4H-CSi (space group P6_3mc), substitutional Re on the C site (Re_C), polytype 4H, C k-site, charge state +1, 2 unpaired e⁻, Re relaxed off-site | r²SCAN | distance r(Re–Si) to the 4th nearest Si (counting atoms neighbouring Re or its site before relaxation): 2.60 Å | longitudinal spring constant between rhenium and its 4th nearest silicon atom among the neighbors of its relaxed and initial positions: 2.6 eV/Å²